Simulation summary

When ZrAs [Fm-3m] is calculated with rSCAN, the DOS near EF (about ±0.2 eV) is 0.501 states/eV per atom, the Fermi velocity averaged over the Fermi surface is 7.380 10⁵ m/s, the shear modulus (VRH average) is 68.61 GPa, the aggregate Young's modulus Y (VRH) is 174.2 GPa, the elastic constant C11 is 310.9 GPa and the elastic constant C12 is 33.51 GPa.

We ran LDA+U on TiTaO₄ [#65] and found that its DOS near EF (about ±0.2 eV) is 0.463 states/eV per atom, its spin polarisation in the vicinity of the Fermi level is 55.08 % and its highest spin moment of any atom is 0.430 μB.